DFT results

According to r²SCAN, Y at the Σ13 (510)[001] STGB in bcc Mo (substituting on the most compressed Mo site, one solute atom per 0.76 nm²) (remark: this method missed its lab check) has an impurity segregation energy with respect to the substitutional position in bulk Mo (negative = attractive) of 0.51 eV.